{"formula": "gaseous MnH", "case": "name: manganese monohydride", "xc": "ωB97M-V//ωB97X-D3(BJ)", "remark": "the quintet is spin-contaminated, so the true gap may differ much; a ground state's spin is unsure", "electronic energy of the quintet relative to the septet [eV]": -0.09}
{"formula": "gaseous MoI⁻", "case": "septet, anion of: molybdenum monoiodide", "xc": "r2SCAN-D4//ωB97X-D3(BJ)", "remark": "the quintet is spin-contaminated, so the true gap may differ much", "electronic energy of the quintet relative to the septet [eV]": 0.64}